First-principles data

Task: estimate the PBEsol (partly with r²SCAN force constants) + T-matrix and Boltzmann transport result for Cu on C's site in 3C-SiC (F-43m) (charge +2, 1 unpaired electron, no free-carrier scattering, 1e20 defects/cm³) (remark: the same calculation in r2SCAN missed its lab check on dopants that give free carriers; the defect's scattering is probably a little low; leaves out scattering by the defect's spin or reorientation; may not be converged in the phonon mesh; rough, as its electronic state depends on the k-points; sensitive to a small gap between the defect's levels).
Answer: lattice thermal conductivity at 200 K 166 W/(m K), lattice thermal conductivity at 400 K 115 W/(m K) and lattice thermal conductivity at 600 K 89.5 W/(m K)

Q: What does HSE06 (partly with r²SCAN force constants) + T-matrix and Boltzmann transport give for I on C's site in C (Fd-3m) (charge +2, 1 unpaired electron, no free-carrier scattering, 1e20 defects/cm³) (remark: the same calculation in r2SCAN missed its lab check on dopants that give free carriers; leaves out scattering by the defect's spin or reorientation; from a small supercell, whose images affect the defect strongly)?
A: The lattice thermal conductivity at 200 K is 450 W/(m K), the lattice thermal conductivity at 400 K is 343 W/(m K) and the lattice thermal conductivity at 600 K is 337 W/(m K).

Task: estimate the HSE06 (partly with r²SCAN force constants) + T-matrix and Boltzmann transport result for a Bᵢ center in GaP (charge +1, no free-carrier scattering, 1e20 defects/cm³) (remark: the same calculation in r2SCAN missed its lab check on dopants that give free carriers; the defect's scattering is probably a little low; from a small supercell, whose images affect the defect strongly).
Answer: lattice thermal conductivity at 200 K 42.2 W/(m K), lattice thermal conductivity at 400 K 24.5 W/(m K) and lattice thermal conductivity at 600 K 17.9 W/(m K)

Q: What does HSE06 (partly with r²SCAN force constants) + T-matrix and Boltzmann transport give for Pb on In's site in zinc-blende InAs (F-43m) (charge +1, no free-carrier scattering, 1e20 defects/cm³) (remark: the same calculation in r2SCAN missed its lab check on dopants that give free carriers; the defect's scattering is probably a little low)?
A: The lattice thermal conductivity at 200 K is 27.3 W/(m K), the lattice thermal conductivity at 400 K is 14.3 W/(m K) and the lattice thermal conductivity at 600 K is 9.40 W/(m K).